First-principles data

crystal & system & method & remark & E$_{seg}$ vs. substitutional solute in bulk RuAl (E$_{seg}$ < 0: segregation favored) [eV] \\
\hline
Ni substituting for Ru at the Σ5 (210)[001] symmetric tilt grain boundary in RuAl with the CsCl structure & solute at the Ru site with the most free volume, 1 atom per 1.19 nm² & r²SCAN & not checked against measurements & 0.35 \\